* Si(100)-(2×1), with one Cl on each dimer atom, etch step (*Si)2(*SiCl)SiCl + Cl(g) → (*Si)2SiCl2 + *SiCl• (Cl• breaking the Si-Si dimer bond), 1.18 nm² cell: r2SCAN+rVV10 (remark: not checked against measurements; without the halogen atom's spin-orbit coupling) E_ads before reaction (negative = bound) -0.30 eV, reaction energy referenced to the separated reactants -1.60 eV